Simulation summary

[r2SCAN ΔSCF on HSE06 geometries] HfO2 (monoclinic, (001) orientation) on SiO2 (amorphous), Si atom (bonded to 4 O at 1.61 to 1.68 Å; 3.3 Å from the defect's centre; 0.6 Å into the amorphous SiO2 from the interface) at an O vacancy with added 2 H (charge +4; 0.9 Å into the amorphous SiO2 from the interface) in a stack (remark: atoms' shifts narrowly missed their lab check; one small model of the interface; includes a wider rearrangement of the stack; atoms move off their sites; the passivant doesn't stay bonded at the defect; the defect has rebonded away from its first site; the frozen core made Si's shifts 12% too large in test molecules): ΔEB(Si 2p) referenced to the average line position inside the a-SiO2 layer without the defect = 0.33 eV
[HSE06 at r2SCAN's lattice] 4H-SiC, F_C–B_Si, 4H polytype, charge state +2, point group Cs: average B–C bond length over 3 bonds to the defect B = 1.632 Å, average F–Si bond length over 2 bonds to the defect F = 1.935 Å
[r2SCAN+rVV10//PBE0-D3(BJ)] gas-phase reaction SiH3N(C(CH3)(NCH(CH3)2))(CH(CH3)2) → CH3CH(CH3)NC(CH3)NC(CH3)CH3 + SiH4 (remark: the same calculation in ωB97M-V missed its lab check on main-group barriers): ΔH‡ at 298 K for one step = 204.1 kJ/mol
[r2SCAN meta-GGA] RuAl in Pm-3m, S_i, H2S and H2 partial pressures of 1 bar each, compound formation neglected (remark: not checked against measurements): base-10 logarithm of the solid solubility of sulfur at 100 °C in atoms per matrix atom = -43.2, base-10 logarithm of the solid solubility of sulfur at 400 °C in atoms per matrix atom = -25.2, base-10 logarithm of the solid solubility of sulfur at 800 °C in atoms per matrix atom = -16.7
[BEEF-vdW on rev-vdW-DF2 geometries] silanol-terminated alpha-quartz SiO2(0001) (9.7 OH nm⁻², all geminal), ordered monolayer of the silanetriol C12H28O3Si (O-H* + R-Si(OH)3 → O-Si(OH)2R* + H2O, R = dodecyl) (remark: this kind of calculation missed its lab check; the silanes aren't cross-linked; at one density or more, includes a rearrangement of the surface): optimal packing density in terms of energy per molecule, comparing 3.25 and 4.87 = 3.25 molecules/nm²
[r2SCAN+rVV10] adsorbed SiF2 on the Si0.5Ge0.5(100)-2×1 surface with singly H-terminated dimers (one H per dimer atom), coverage 0.82 per nm², reacted: its Si on 1 Ge and 1 Si, inserted into a surface bond, and in the surface 1 Ge-Si bond opened (remark: not checked against measurements; one random arrangement of the alloy; other products may be lower): adsorption energy of the reacted state relative to the gas-phase molecule (negative if exothermic) = -2.00 eV
[DFT (PBEsol)] antipolar orthorhombic (Pbca) HfO2 with Ca on 3.12% of the cation sites and compensating vacancies on 1.56% of the O sites, clamped to the polar phase's (111) plane at +1% biaxial strain, in its own lowest orientation, one quasi-random Hf31CaO63 cell (remark: not checked against measurements): pseudocubic lattice parameter, shortest axis = 5.030 Å, middle pseudocubic lattice parameter = 5.082 Å, length of the longest pseudocubic cell edge = 5.252 Å
[HSE06 hybrid DFT] monoclinic ZrO2 in P21/c, Cl on O's site, charge 0, spin 1/2, on the O site with 3 Zr at a mean 2.09 Å, about C1 symmetry, nucleus: Cl with 3 Zr at 2.44 to 2.60 Å and 3 O at 2.64 to 2.71 Å, part of the defect, 2.44 Å from the atom with the most spin (remark: the isotropic part lacks core polarization; in a test radical the isotropic part was over 25% off the all-electron value): isotropic hyperfine parameter A_iso of chlorine-35 = -3.06 MHz, b(³⁵Cl) (with A∥ = a + 2b) = -0.36 MHz
[r2SCAN meta-GGA] interstitial Mo solute atom in hydrogen-containing amorphous silicon nitride (SiN:H, 20% H), q = +4 e, Fermi level in mid-gap, arithmetic mean over the global-minimum sites of the cells (remark: not checked against measurements; the glass is a bond-switching model; charge or spin leaves the guest in some cells): E_sol (ref. bulk Mo) = 8.53 eV, E_sol (ref. free Mo atom) = 2.91 eV
[CCSD(T)//ωB97X-D3(BJ)] reaction YH2(g) + e⁻ → YH⁺(g) + H⁻(g) + e⁻ (remark: not checked against measurements): thermochemical onset at 0 K = 8.15 eV
[LAK on r2SCAN geometries] amorphous indium gallium zinc oxide with an atomic ratio of In:Ga:Zn = 4:1:1, O atom (bonded to 2 In and 1 Ga; 3.71 Å from the defect) at an O vacancy holding two H (charge +2; as one H on metal and a hydroxyl; the missing O was bonded to 3 In and 1 Zn; nearest metals Zn at 1.9 Å, In at 2.1 Å, In at 2.2 Å, In at 2.4 Å and In at 3.6 Å) (remark: such values missed their lab check; a learned potential made the glass): ¹⁷O quadrupole coupling constant (C_Q) = 4.52 MHz
[HSE06 on r2SCAN geometries] InGaZnO4 with an amorphous structure, Zn atom (bonded to 4 O; 2.81 Å from the defect) at an O vacancy holding one H (charge +1; as H on metal; the missing O was bonded to 1 In, 1 Ga and 1 Zn; nearest metals Ga at 1.7 Å, Zn at 2.1 Å, In at 2.3 Å, Zn at 2.8 Å and Zn at 3.0 Å) (remark: such values missed their lab check; a learned potential made the glass): ⁶⁷Zn NMR quadrupolar coupling parameter C_Q = -17.9 MHz
[optB88-vdW//rev-vdW-DF2] surface reaction CHNH2_ads → CHNH_ads + H_ads on single-crystal Ru(10-15) (remark: the same calculation in rev-vdW-DF2 missed its lab check): activation barrier relative to the adsorbed reactant = 0.80 eV
[DD-r2SCAN + one-dimensional multiphonon theory with HSE06 coupling] GaN, O_i, M_tot = 1 μ_B at q = +1, M_tot = 0 μ_B at q = 0 (remark: the same atoms are lower as another defect; from an extrapolated curve; such values missed their lab check badly, and real capture can be far faster): direct MPE hole capture cross section at 300 K (initial charge 0) = 5.7e-15 cm²
[scalar-relativistic LDA] isolated neutral Li–B diatomic system, lowest-lying state found, measured from the free-atom dissociation limit (remark: not checked against measurements): two-body interaction energy at 0.05 Å separation = 3295.7 eV, two-body interaction energy at 0.07 Å separation = 2136.9 eV, two-body interaction energy at 0.1 Å separation = 1313.1 eV, two-body interaction energy at 0.125 Å separation = 952.8 eV, two-body interaction energy at 0.15 Å separation = 724.6 eV, two-body interaction energy at 0.2 Å separation = 455.4 eV
[one-shot HSE06 on r2SCAN+rVV10 orbitals and geometries] isolated slab with 8 metal-atom layers built from bulk P42/nmc HfO2 in the (112) orientation, H2O adsorbed on both surfaces at 4 per 36 Å² each, indexed to lattice parameters 3.6, 3.6 and 5.2 Å (remark: the same calculation in r2SCAN+rVV10 missed its lab check; it may have no barrier to the lower form; only metastable): E_surf (mean of both faces, relative to the crystal and free H2O at 0 K) = -0.49 J/m^2, binding energy per adsorbed H2O relative to the pristine film (negative for favorable binding) = -1.241 eV
[scalar-relativistic CCSD(T)] isolated neutral Al–Zn diatomic system, for the lowest-energy unrestricted determinant found (remark: unlike r2SCAN's): net number of unpaired electrons at 1.5 Å = 1
[r2SCAN+rVV10] polar Pca2₁ Hf0.5Zr0.5O2 containing Gd on 12.5% of cation sites together with compensating O-site vacancies on 3.12% of O sites, (111) growth plane, 0% biaxial strain, disorder represented by a single quasi-random Hf14Zr14Gd4O62 supercell: average Bader charge of Gd = 2.21 e, average Bader charge of Hf = 2.72 e, average Bader charge of Zr = 2.68 e, average Bader charge of O = -1.36 e
[HSE06 on r2SCAN geometries] amorphous indium gallium zinc oxide with an atomic ratio of In:Ga:Zn = 1:3:6, Ga atom (bonded to 4 O; 3.84 Å from the defect) at an O vacancy (charge 0; the missing O was bonded to 1 Ga and 3 Zn; nearest metals Zn at 1.5 Å, Ga at 1.5 Å, Zn at 2.0 Å, Zn at 2.3 Å and Zn at 3.4 Å) (remark: such values missed their lab check; a learned potential made the glass): nuclear quadrupole coupling constant C_Q of ⁷¹Ga = 10.2 MHz
[PBEsol ΔSCF on r2SCAN+rVV10 geometries] clean α-Al2O3(0001), C atom (in C2H6N; bonded to 3 H and N; one of 2 alike) of the adsorbed product of the step SiMe2(NMe2)2 → SiMe2(NMe2)* + NMe2*, adsorbate coverage of 0.73 per nm² (remark: not checked against measurements; the product may have lower forms): carbon 1s core-level shift (CLS) vs. the C atom with 3 H and one N as nearest neighbours in the free SiMe2(NMe2)2 molecule = -1.34 eV
[PBEsol + Landauer transport] Σ7 (321) symmetric tilt boundary about [-111] in CsCl-type NiAl with aluminum in place of nickel, solute coverage 1.09 atoms/nm² (remark: the same calculation in r2SCAN missed its lab check on pure metals' clean boundaries; may not be converged): segregation-induced change in GB specific resistance = 0.039 fΩ m², areal resistance = 0.749 fΩ m², mean electron reflection probability = 44.0 %, Landauer conductance per unit area = 0.5872 ×10¹⁵ S/m²
[DD-PBE0] O-site Cl in amorphous In-Zn mixed oxide ([In]:[Zn] = 2:1), averaged over sites (remark: a learned potential made the glass; not checked against measurements): O vacancy filling energy relative to ½Cl2 (q = +2 empty, q = +1 filled, EF at the CBM, negative if exothermic) = -1.58 eV
[B2GP-PLYP-D3(BJ)//ωB97X-D3(BJ)] gaseous CoCl2(C2H4), name: dichloro(ethylene)cobalt (remark: not checked against measurements; a ground state's spin is unsure): first adiabatic ionization energy = 9.41 eV
[ωB97M(2)//PBE0-D3(BJ)] gas-phase reaction AlMe2Cl(CO) → AlMe2Cl + CO (remark: this method missed its lab check): DH_298 (bond dissociation enthalpy) = 29.9 kJ/mol